{"compound": "tetragonal Rb2SrCaAs2", "space_group": "P-4m2", "system": "neutral missing Sr atom, 24-atom cell", "method": "PBEsol+SOC", "net spin magnetisation per cell [Bohr magnetons]": 1.953, "largest single-site spin moment (m_max) [Bohr magnetons]": 0.163, "largest single-atom μ_orb (magnitude) [Bohr magnetons]": 0.014}
{"compound": "NaBiHf2O6", "space_group": "R3", "system": "P substituting for O (2-fold site), 1 in 18", "method": "r2SCAN+rVV10", "net spin magnetisation per cell [Bohr magnetons]": 1, "largest single-site spin moment (m_max) [Bohr magnetons]": 0.558}